{"compound": "PdNiSi2", "space_group": "Pmn21", "system": "-3% biaxial strain in the (100) plane, other dimensions held", "method": "DFT (PBE)", "mean nearest-neighbour distance [angstrom]": 2.318, "shortest Ni–neighbor distance in the first coordination shell [angstrom]": 2.318, "d_max from Ni to its first coordination shell [angstrom]": 2.760}
{"compound": "PbSnCl₄", "system": "two-dimensional (2D) nanosheet, ε = +4% along the shortest lattice translation, zero transverse strain", "method": "DFT (PBEsol)", "computed lowest direct bandgap [eV]": 2.808}